First-principles data

Within DFT-r2SCAN, Li2TaTi [Pmm2] (keeping the Li2ScTa lattice) is found to have an electronic density of states near the Fermi level (within about 0.2 eV) of 0.657 states/eV per atom and a Fermi velocity averaged over the Fermi surface of 3.685 10⁵ m/s.
half-Heusler BiNiY [F-43m] was studied in DFT-PBEsol, where its wavenumber of the lowest-lying optical phonon at the Brillouin zone centre (negative if imaginary) equals 152.1 1/cm.